Calculated properties

Compound, Symmetry, Case, Functional, Remark, Result
Ti5Si4, P41212, "point defect Sb(Si) (site 2 of 2), 1/16 substitution", DFT-HSE06, -, density of states within about 0.4 eV of the Fermi energy 0.425 states/eV per atom
SrAg2GeS3Se, P1, "point defect Te(S) (site 3 of 3), 1/12 substitution", DFT-r2SCAN, -, substitution energy E_sub 0.95 eV
Rh3In4, R-3m, -, DFT-PBEsol, -, density of states within about 0.4 eV of the Fermi energy 0.475 states/eV per atom
B2 GdCu, -, "(1 1 0) facet, 12.2 Å thick", DFT-PBEsol, -, avg. NN distance rNN 2.869 Å; film thickness (nucleus to nucleus) 9.868 Å; shortest nearest-neighbor distance 2.801 Å
hexagonal diamond elemental silicon, P63/mmc, "point defect Na(Si), 1/36 substitution", DFT-HSE06, doubtful, total spin magnetic moment of the cell 0.500 Bohr magnetons; maximum spin magnetic moment on a single atom 0.035 Bohr magnetons
H4CoO2Br2, C2/m, "neutral Kr interstitial, 27-atom cell", SOGGA11-X, doubtful, calculated widest gap in the density of states around EF 6.301 eV
PtPdTe3S, -, "Au substituting for Pt in a sheet, 1 in 4", SCAN+rVV10, -, substitution energy E_sub 1.37 eV
W2IrRh, P4/mmm, -, DFT-HSE06, -, calculated bandgap energy 0.00 eV
stannite copper zinc tin selenide, -, "vanadium-for-Cu substitution, 1/8 substitution", DFT-PBEsol, -, substitution energy E_sub 0.73 eV
Sr2Pd, Pnma, "(0 0 1) facet, 19.3 Å thick", DFT (LDA), doubtful: it includes the strain energy of another functional's geometry, specific surface energy 0.79 J m⁻²
Ba2PtZn3Ga4, P-4m2, "point defect Ag(Pt), 1/4 substitution", DFT-r2SCAN, -, unit-cell edge length a 4.507 Å; unit-cell parameter c 10.80 Å; average bond length at the dopant site (4 nearest neighbors) 2.698 Å; ΔV_atom/V_atom 0.742 %
UIrSi3, I4mm, -, MS-PBEl, -, density of states within about 0.2 eV of the Fermi energy 0.911 states/eV per atom; spin polarization near the Fermi level 59.09 %; maximum spin magnetic moment on a single atom 2.131 Bohr magnetons
Ni4CuAl3, P4/mmm, "point defect Ni(Cu)⁰, supercell size: 32 atoms, reference: pure elements", MS0, doubtful: it includes the strain energy of another functional's geometry, defect formation energy 0.24 eV
YSiTe3, P-31m, -, r2SCAN+D3(BJ), -, unit-cell edge length a 7.255 Å; unit-cell parameter c 7.298 Å
Au2InSn3, P-6m2, "point defect Zn(Au) (next to 1 Au, 1 In and 6 Sn), 1/12 substitution", DFT-PBEsol, doubtful, substitution energy E_sub 0.35 eV
NaGaGeO4, I-4, "point defect O(i)⁰, 35-atom simulation cell", DFT-HSE06, -, calculated widest gap in the density of states around EF 4.452 eV; calculated energy of the lowest unoccupied state relative to the highest occupied state 4.452 eV
α-sodium monouranate, -, "(1 0 0) facet, 8.5 Å thick", HISS+SOC, -, IP 7.24 eV
Ba4GeTeIBr, P2/m, -, DFT-PBEsol, -, E_f -1.50 eV/atom
Zr3Nb2TaGe4, P2/m, -, DFT-r2SCAN, -, E_f -0.71 eV/atom
Ca2TiPt3Si4, P-4m2, "neutral Si vacancy (site 2 of 3), 40-atom cell", AM05, -, density of states within about 0.4 eV of the Fermi energy 0.520 states/eV per atom
Ba2CuTeO6, I4/mmm, -, r2SCAN+D3(BJ), -, maximum spin magnetic moment on a single atom 0.700 Bohr magnetons
EuZn2Si2, Fmmm, -, DFT-PBEsol, -, magnetic moment per atom 1.38 Bohr magnetons per atom
Pt2NiCu3, I41/amd, "(001) surface, 5.5 Å film", r2SCAN+rVV10, "doubtful: the cells may be in different spin or electronic states, so their differences needn't come from the stated change", density of states within about 0.2 eV of the Fermi energy 0.707 states/eV per atom
IrRhZnAl, P-43m, -, DFT-PBEsol, -, density of states within about 0.4 eV of the Fermi energy 0.314 states/eV per atom; polycrystalline shear modulus in the Voigt-Reuss-Hill approximation 114.6 GPa; isotropic Young's modulus in the Voigt–Reuss–Hill (VRH) scheme 294.0 GPa; second-order elastic constant C11 350.2 GPa; second-order elastic constant C12 163.1 GPa; second-order elastic constant C44 131.2 GPa